Ga₂CS (space group R3m, no. 160), neutral missing gallium atom (v_Ga) (4-fold site), 28-atom simulation cell by rVV10 (remark: doubtful: the moment doesn't fit the electron count, so bands are partly filled on this k-mesh) => net spin magnetization integrated over the cell 0.816 μ_B, maximum local spin moment 0.354 μ_B
Al₄P₃As (space group P4̄m2, no. 115), neutral phosphorus antisite on the aluminum site (P_Al) (next to 4 P), +1.5% biaxial strain in the (001) plane, 32-atom supercell by PBE (remark: doubtful) => net spin magnetization integrated over the cell 0.218 μ_B, maximum local spin moment 0.026 μ_B
rhombohedral BaTiO3 (space group R3m), N substituting for O, 1 in 21 by r²SCAN => net spin magnetization integrated over the cell 1 μ_B, maximum local spin moment 0.618 μ_B
MgCdZn4O6 (space group P3m1), Mn substituting for Zn (site 2 of 4), 25% Mn by r²SCAN => net spin magnetization integrated over the cell 4.975 μ_B, maximum local spin moment 4.435 μ_B
rock-salt lead selenide, neutral missing selenium atom (v_Se), 32-atom simulation cell by HSEsol => net spin magnetization integrated over the cell 0.000 μ_B, maximum local spin moment 0.000 μ_B
GaAl4As3Sb2 (space group Cm), Si substituting for Sb (site 1 of 2), 1 in 6 by optB88-vdW (remark: doubtful) => net spin magnetization integrated over the cell 0.040 μ_B, maximum local spin moment 0.008 μ_B
4H-zinc sulfide (space group P6₃mc, no. 186), neutral missing zinc atom (v_Zn) (site 2 of 2), +1.6% biaxial strain in the (0001) plane, 32-atom supercell by PBE (remark: doubtful: the moment doesn't fit the electron count, so bands are partly filled on this k-mesh) => net spin magnetization integrated over the cell 0.556 μ_B, maximum local spin moment 0.081 μ_B
SrHfCu₁₀ (space group P6/mmm, no. 191), neutral missing copper atom (v_Cu) (site 3 of 3), 36-atom simulation cell by vdW-DF-cx (remark: doubtful) => net spin magnetization integrated over the cell 0.098 μ_B, maximum local spin moment 0.013 μ_B